DFT results

[r²SCAN] hexagonal SnIrEr (P-62m): reflectance (450 nm) = 48 %, reflectance (550 nm) = 43 %, reflectance (633 nm) = 40 %, reflectance (650 nm) = 40 %